Computed values

| formula | space group | case | theory | remark | result |
|---|---|---|---|---|---|
| amorphous 2:3:1 indium-gallium-zinc oxide | - | O atom (neighbours Ga at 1.83 Å (which has 5 O), Ga at 1.93 Å (5 O), In at 2.15 Å (5 O); 1.93 Å from the defect) at an O vacancy holding one H (charge -1; as H on metal; the missing O was bonded to 1 In and 2 Ga; nearest metals Ga at 1.6 Å, Ga at 2.2 Å, In at 2.5 Å, Ga at 2.7 Å and Ga at 3.5 Å) | r²SCAN | such values missed their lab check; a learned potential made the glass; it may ionize in a larger cell; metals trap two of the electrons, and in HSE06 such forms are almost never as stable as charge +1 | nuclear quadrupole coupling constant C_Q of ¹⁷O 5.13 MHz; η (EFG) 0.58 |
| V_O in a-In-Ga-Zn-O (In:Ga:Zn = 4:1:1) | - | 174-atom supercell, sample 3, EF at the CBM, referenced to ½O2 | r²SCAN | a learned potential made the glass; not checked against measurements | sum of the lowest formation energy and the long-range migration barrier, charge +2 2.89 eV |
| the first transition state in the aqueous oxidation of the Si-C bond of Si(OH)3-CH2SiH3 (a cluster model of SiC or SiCO) by peracetic acid | - | 3 further explicit waters, etchant at 1 mol/L, multistep oxidation; at this point: Si-O forms and H transfer | ωB97M-V/SMD//B3LYP-D4 | - | WBI(Si–C_leaving) 0.76; IAO charge on the central Si atom 1.81 e; leaving-carbon IAO charge -1.13 e; Si-O WBO (bond being formed) 0.18 |
| product complex of the gas-phase protolysis Ni(acac)2 + HCl → Ni(acac)Cl + Hacac | - | triplet; Hacac: acetylacetone (enol), acac: acetylacetonate | ωB97M-V//ωB97X-D3(BJ) | not checked against measurements; a ground state's spin is unsure | H(298 K) − ΣH(free reactants, 298 K) -62.9 kJ/mol |
| alpha-Al2O3 | R-3c | Pd on Al's site, in its lowest form at each charge | DD-r²SCAN | not checked against measurements | transition level ε(0/−) measured from the VBM 4.37 eV; pressure coefficient of ε(0/-1) − EV 22 meV/GPa; rate of change with pressure of EC − ET for the (0/-1) level 28 meV/GPa |
| YZnAl | P6_3/mmc, no. 194 | r2SCAN-relaxed structure | r²SCAN | - | vF (Fermi-surface average) 5.67 ×10⁵ m/s |
| bare Cu2O(111) | - | ordered monolayer of the carboxylic acid C12H24O2 (R-COOH → RCOO* + H*, R = undecyl, H* on a surface anion), 3.23 molecules per nm², 1 per cell | rev-vdW-DF2 | this kind of calculation missed its lab check; a non-stoichiometric surface may be more stable; protons moved, so the layer isn't quite the equation's product; includes a rearrangement of the surface | monolayer thickness (top atom of the uncoated surface to top atom of the molecules, excluding H) 11.1 Å |
| diffusion of the Ir_i defect along the Σ = 5 (310)[001] symmetric tilt CSL boundary in IrAl of the CsCl structure type | - | - | PBEsol | not checked against measurements | migration barrier along [001] 2.22 eV |